P6/mmm YSi2(10-11) on P-3m1 CaMg2As2(0001), fit 2; r2SCAN+rVV10 with HSE06 band edges (remark: this method failed a lab check: a barrier's change between two metals on one substrate); electron injection barrier 1.18 eV; hole injection barrier 0.664 eV
LaOBr/In2Se3-down bilayer; HSE06 with r2SCAN's spin-orbit shift; calculated band gap of In2Se3-down 1.50 eV; calculated band gap of LaOBr 5.54 eV
Al3Sc(111) on Ga-ended Ti2GaC(0001) (211 MAX structure); r2SCAN+rVV10; work of separation 2.43 J/m^2; W_ad (capped at 2γ_metal) 2.43 J/m^2; wetting angle 51.8 °; interfacial distance 2.29 Å
AlSb(001) covered by Be; r²SCAN; γ_int 1.61 J/m^2